Ba2Ta5O9 (#123) by HSE06 => density of states N(E) averaged over approximately E_F ± 0.4 eV 0.100 states/eV per atom